First-principles data

HSE06 gives Be3Zn2GeSi4N10 in Pmc2_1, #26 a magnetic moment of 0.00 μB/atom.

r2SCAN predicts that a beta-magnesium molybdate(1 1 0) slab has an ionization potential of 7.16 eV.

r²SCAN+U gives olivine-type MnMgGeO4 an overpotential of oxygen evolution of 0.61 V, a free energy of the step from OH to O of 1.84 eV, a free energy of adsorbed OH of 0.53 eV and a distance from 1.6 eV of the free energy of the step from OH to O of 0.24 eV.

r²SCAN+rVV10 gives Ge2W8Se13S16 in P-1 a density of 6.11 g/cm³, an energy above competing phases of 56 meV/atom and a cohesive energy of 4.65 eV/atom.

r2SCAN gives Ta3TiLiN5 in C2, #5 a magnetic moment of 0.00 μB/atom.

r2SCAN gives Nb7ScNa26O32 in P1, #1 a formation energy of -2.35 eV/atom.

r2SCAN predicts that Ca2Li4Si2S3 in R-3m, #166 has a volume of 18.9 Å³/atom.

r2SCAN gives Ta2TiCsS6 in P-62m, #189 (remark: the magnetic order is undecided) a magnetic moment of 0.25 μB/atom.

r²SCAN+rVV10 predicts that the (10-1) surface of Li4Sr4Sb3As in Pm has a surface energy of 0.82 J/m2.

r2SCAN predicts that a neutral Ga vacancy in Sc2AgGa in Fm-3m (Ga-rich) has a formation energy of 2.71 eV.

r2SCAN predicts that gallium tantalate (GaTaO4) in I4_1md, #109 has a hole self-trapping energy of 0.49 eV and a depth of the self-trapped hole's level of 1.86 eV.

HSE06 predicts that Si(SO4)2 in P21/c has a calculated band gap of 6.74 eV.